Calculated properties

Rb$_{2}$U$_{2}$O$_{7}$ in P2$_{1}$/c, monoclinic, (001)-oriented surface, terminated by a half-occupied layer of O over O and O, from the bulk band edges
functional: r2SCAN
EA: 3.06 eV

BaSeO4 in Pnma, (001) surface, ending in O over O and Ba, from the bulk band edges
functional: r2SCAN
EA: 2.74 eV

Ca$_{2}$SiO$_{3}$(OH)$_{2}$ in Pbca, orthorhombic, (100)-oriented surface, terminated by H over O, O (out of SiO), Si (out of SiO), Ca, O, OH and O, from the bulk band edges
functional: r2SCAN
EA: 0.80 eV

Ba$_{4}$MnSn$_{3}$O$_{12}$ in Im-3m, cubic, (211)-oriented surface, terminated by a half-occupied layer of O over Ba$_{2}$MnSnO$_{2}$, from the bulk band edges
functional: r2SCAN+U
EA: 4.61 eV

Cu3(AsO4)2 in P-1, (100) surface, ending in half a plane of Cu over O, O, Cu, O and As, from the bulk band edges
functional: HSE06
EA: 4.29 eV

MgNiO$_{2}$ in I4$_{1}$/amd, tetragonal, (100)-oriented surface, terminated by MgNiO$_{2}$ over MgNiO$_{2}$, from the bulk band edges
functional: r2SCAN+U
EA: 1.39 eV

VO$_{2}$ in Pca2$_{1}$, orthorhombic, (010)-oriented surface, terminated by O over V, O and O, from the bulk band edges
functional: HSE06
EA: 5.64 eV

CrP$_{3}$O$_{9}$ in P2$_{1}$/c, monoclinic, (001)-oriented surface, terminated by O (out of 3 O) over CrO (out of CrO$_{3}$), O, O, P, P, a half-occupied layer of O, O, O (out of CrO$_{2}$), 2 O (out of 3 O) and P, from the bulk band edges
functional: r2SCAN+U
EA: 3.53 eV

HfMoO$_{4}$ in C2/m, monoclinic, (110)-oriented surface, terminated by O over Hf, from the bulk band edges
functional: r2SCAN+U
EA: 5.19 eV

Ag3Hg2In3Te8 in P-4, (110) surface, ending in AgHg2InTe4 over Ag2In2Te4, from the bulk band edges
functional: r2SCAN+rVV10
EA: 4.90 eV

Ba$_{3}$MoO$_{6}$ in C2/m, monoclinic, (100)-oriented surface, terminated by 2 O over BaMo, from the bulk band edges
functional: HSE06
EA: 2.58 eV

C$_{22}$H$_{24}$CuN$_{4}$O$_{4}$ in P-1, triclinic, (111)-oriented surface, terminated by a half-occupied layer of H over a half-occupied layer of H and H, from the bulk band edges
functional: HSE06
EA: 2.60 eV

V2O3 in Iba2, (110) surface, ending in O over VO, from the bulk band edges
functional: r2SCAN+U
EA: 3.38 eV

CdI2-type MgI$_{2}$, (0001)-oriented surface, terminated by I over Mg, from the bulk band edges
functional: HSE06
EA: 2.50 eV

ordered Hf$_{0.5}$Zr$_{0.5}$O$_{2}$ in I4$_{1}$md, tetragonal, (001)-oriented surface, terminated by 2 O over HfZr, from the bulk band edges
functional: HSE06
EA: 3.07 eV

Pr$_{2}$TiO$_{5}$ in Pnma, orthorhombic, (001)-oriented surface, terminated by O over Pr, from the bulk band edges
functional: r2SCAN
remark: 4f levels left out
EA: 1.63 eV

CuHgSCl in Pmma, orthorhombic, (011)-oriented surface, terminated by Cl over HgS$_{2}$, from the bulk band edges
functional: HSE06
EA: 4.01 eV

Hg2CdS3 in Cmc21, (100) surface, ending in HgS over CdS, from the bulk band edges
functional: r2SCAN+rVV10
EA: 4.89 eV

ordered CuGa$_{0.5}$Al$_{0.5}$O$_{2}$ in P-3m1, trigonal, (10-11)-oriented surface, terminated by a half-occupied layer of Ga over O, from the bulk band edges
functional: r2SCAN
EA: 2.64 eV

γ-TeO$_{2}$ in P2$_{1}$2$_{1}$2$_{1}$, orthorhombic, (001)-oriented surface, terminated by O over Te, from the bulk band edges
functional: r2SCAN
EA: 3.78 eV

SrGeO$_{3}$ in P2$_{1}$/c, monoclinic, (001)-oriented surface, terminated by SrO over O, from the bulk band edges
functional: r2SCAN
EA: 1.53 eV

KNaNdNbO$_{5}$ in P4/nmm, tetragonal, (001)-oriented surface, terminated by a half-occupied layer of K over O, from the bulk band edges
functional: HSE06
remark: 4f levels left out
EA: 0.22 eV

La$_{2}$W$_{2}$O$_{9}$ in P-1, triclinic, (010)-oriented surface, terminated by 2 O over La, from the bulk band edges
functional: HSE06
EA: 3.11 eV

CaBiRuO6 in P-31c, (2-1-12) surface, ending in O over half a plane of CaO2 and O, from the bulk band edges
functional: HSE06
EA: 5.03 eV